Simulation summary

rVV10 gives S3 Ta1 Te1 W1 (space group P3m1) (+3% [11̄00] uniaxial strain, lateral dimensions fixed) a D(E) averaged from about 0.2 eV below to about 0.2 eV above E_F of 0.483 states/eV per atom, an E(ε) − E(0) of 10.15 meV atom⁻¹ and a uniaxial stress σ (positive in tension) of 4.942 GPa.
rSCAN predicts that Sr2HfAlO6 (space group Fm-3m) has a D(E) averaged from about 0.2 eV below to about 0.2 eV above E_F of 0.454 states/eV per atom.
PBEsol predicts that LaPdPb (space group P63mc) has a D(E) averaged from about 0.2 eV below to about 0.2 eV above E_F of 0.596 states/eV per atom.
PBEsol gives C1 Cu1 Nb2 S2 (space group P3m1) (under 7.5 GPa) a D(E) averaged from about 0.2 eV below to about 0.2 eV above E_F of 0.277 states/eV per atom.
rVV10 gives NbMoS3Se (space group P3m1) a D(E) averaged from about 0.2 eV below to about 0.2 eV above E_F of 0.526 states/eV per atom.
LAK predicts that orthorhombic molybdenum monoboride ((010) biaxial strain, ε_∥ = +1%, ε_⊥ = 0) has a D(E) averaged from about 0.2 eV below to about 0.2 eV above E_F of 0.433 states/eV per atom, a mean magnitude of the group velocity on the Fermi surface of 5.907 10⁵ m/s, an E(ε) − E(0) of 4.360 meV atom⁻¹ and a mean in-plane normal stress in the tension-positive convention of 6.705 GPa.
HSE06 gives Ag1 Sn2 Sr1 Zn1 (space group I4̄m2) a D(E) averaged from about 0.2 eV below to about 0.2 eV above E_F of 0.195 states/eV per atom.
r2SCAN gives NiAs-type chromium monosulfide (fixed NbS cell) a D(E) averaged from about 0.2 eV below to about 0.2 eV above E_F of 0.492 states/eV per atom, a mean magnitude of the group velocity on the Fermi surface of 3.161 10⁵ m/s, a spin polarization near E_F of 40.03 % and a maximum local spin moment of 3.631 Bohr magnetons. Measurements on unstrained CrS (C2/c) find an ordered moment of 3.4 μB (for Cr, 77 K).
MS2 gives Hf1 N4 Sc1 Ti2 (space group P2/m) a D(E) averaged from about 0.2 eV below to about 0.2 eV above E_F of 0.349 states/eV per atom.
PBEsol gives AlCdPt2In2 (space group P-4m2) a D(E) averaged from about 0.2 eV below to about 0.2 eV above E_F of 0.366 states/eV per atom, a G_Hill of 25.93 GPa, a VRH Young's modulus of 72.23 GPa, a C11 of 148.0 GPa, a C12 of 93.53 GPa and a C13 of 97.02 GPa.
PBEsol gives Ba1 Ni3 (space group R3̄m) (-2% uniaxial strain parallel to [0001]) a D(E) averaged from about 0.2 eV below to about 0.2 eV above E_F of 0.902 states/eV per atom, a mean magnitude of the group velocity on the Fermi surface of 2.763 10⁵ m/s, an E(ε) − E(0) of 2.984 meV atom⁻¹ and a uniaxial stress σ (positive in tension) of -2.602 GPa.
WC predicts that Cd1 Se2 Sn1 (space group P4/mmm) has a D(E) averaged from about 0.2 eV below to about 0.2 eV above E_F of 0.192 states/eV per atom.
HSEsol gives YPt3P (space group P4mm) a D(E) averaged from about 0.2 eV below to about 0.2 eV above E_F of 0.317 states/eV per atom, a G_Hill of 85.45 GPa, a VRH Young's modulus of 224.2 GPa, a C11 of 281.9 GPa, a C12 of 158.3 GPa and a C13 of 138.5 GPa.
PBEsol gives LiZrCu4 (space group F-43m) (+3% shear strain between [110] and [001]) a D(E) averaged from about 0.2 eV below to about 0.2 eV above E_F of 0.589 states/eV per atom, an E(ε) − E(0) of 2.511 meV atom⁻¹ and a shearing stress (τ) of 1.999 GPa.
PBEsol gives TiPt5 (space group Cmmm) (on the lattice of TiRu5) a D(E) averaged from about 0.2 eV below to about 0.2 eV above E_F of 0.739 states/eV per atom.
HSE06 predicts that SrCa2Zn2 (space group Cmmm) has a D(E) averaged from about 0.2 eV below to about 0.2 eV above E_F of 0.661 states/eV per atom.
BEEF-vdW gives Mg2SiGe2 (space group Cm) a D(E) averaged from about 0.2 eV below to about 0.2 eV above E_F of 0.290 states/eV per atom.
PBEsol+SOC gives Ag2 Ti1 (space group I4/mmm) a D(E) averaged from about 0.2 eV below to about 0.2 eV above E_F of 0.612 states/eV per atom, a maximum local spin moment of 0.382 Bohr magnetons and a largest single-atom μ_orb (magnitude) of 0.007 Bohr magnetons.
LDA predicts that Ti2Nb3CN4 (space group P-6m2) has a D(E) averaged from about 0.2 eV below to about 0.2 eV above E_F of 0.527 states/eV per atom.
HSE06 predicts that Ni2 Sc3 Zn1 (space group P4/mmm) (under biaxial strain of +2.4% in the (100) plane) has a D(E) averaged from about 0.2 eV below to about 0.2 eV above E_F of 0.527 states/eV per atom, an E(ε) − E(0) of 6.378 meV atom⁻¹ and a mean in-plane normal stress in the tension-positive convention of 2.945 GPa.
rev-vdW-DF2 predicts that Ag1 Mo4 (space group I4/m) has a D(E) averaged from about 0.2 eV below to about 0.2 eV above E_F of 0.953 states/eV per atom.
HSE06 gives niobium metal (Nb) (under biaxial strain of -2% in the (001) plane) a D(E) averaged from about 0.2 eV below to about 0.2 eV above E_F of 1.229 states/eV per atom and a mean magnitude of the group velocity on the Fermi surface of 6.773 10⁵ m/s.
revTPSS predicts that Mo1 Pt2 W1 (space group Pmmm) has a D(E) averaged from about 0.2 eV below to about 0.2 eV above E_F of 0.776 states/eV per atom and a mean magnitude of the group velocity on the Fermi surface of 3.749 10⁵ m/s.
LDA predicts that Ag1 In1 La1 Sr1 (space group F4̄3m) has a D(E) averaged from about 0.2 eV below to about 0.2 eV above E_F of 0.703 states/eV per atom, a mean magnitude of the group velocity on the Fermi surface of 4.311 10⁵ m/s, a G_Hill of 19.26 GPa, a VRH Young's modulus of 51.20 GPa, a C11 of 63.93 GPa and a C12 of 42.88 GPa.
PBEsol gives Al1 Ba2 Ga1 (space group R3m) (under biaxial strain of +3% in the (0001) plane) a D(E) averaged from about 0.2 eV below to about 0.2 eV above E_F of 0.749 states/eV per atom, an E(ε) − E(0) of 13.94 meV atom⁻¹ and a mean in-plane normal stress in the tension-positive convention of 1.818 GPa.
LDA predicts that yttrium dicarbide (YC₂) (space group P6/mmm) (fixed YB₂ cell) has a D(E) averaged from about 0.2 eV below to about 0.2 eV above E_F of 0.462 states/eV per atom and a mean magnitude of the group velocity on the Fermi surface of 6.473 10⁵ m/s.
r2SCAN gives W2NbSb (space group P42/mmc) (on the lattice of Ta2NbSb) a D(E) averaged from about 0.2 eV below to about 0.2 eV above E_F of 0.565 states/eV per atom.
r²SCAN+SOC predicts that Co2 Fe3 (space group C2/m) (under biaxial strain of +2.4% in the (001) plane) has a D(E) averaged from about 0.2 eV below to about 0.2 eV above E_F of 0.449 states/eV per atom, a maximum local spin moment of 2.836 Bohr magnetons and a largest single-atom μ_orb (magnitude) of 0.073 Bohr magnetons.
r2SCAN predicts that BaLaPd2As2 (space group P-3m1) has a D(E) averaged from about 0.2 eV below to about 0.2 eV above E_F of 0.261 states/eV per atom, a direction-averaged ω_p of 3.403 eV, a basal-plane Drude plasma energy ħω_p of 4.150 eV, a directionally averaged resistivity–mean free path product of 28.26 10⁻¹⁶ Ω m² and a resistivity–mean free path product in the basal plane of 19.01 10⁻¹⁶ Ω m².
PBEsol+SOC gives Ag5Pd (space group R32) a D(E) averaged from about 0.2 eV below to about 0.2 eV above E_F of 0.295 states/eV per atom.
r2SCAN predicts that Ir1 Pd1 Si2 (space group Pmc2₁) has a D(E) averaged from about 0.2 eV below to about 0.2 eV above E_F of 0.194 states/eV per atom.
vdW-DF-cx predicts that Au2 Ge1 La2 Mg2 Si3 (space group C2) has a D(E) averaged from about 0.2 eV below to about 0.2 eV above E_F of 0.407 states/eV per atom.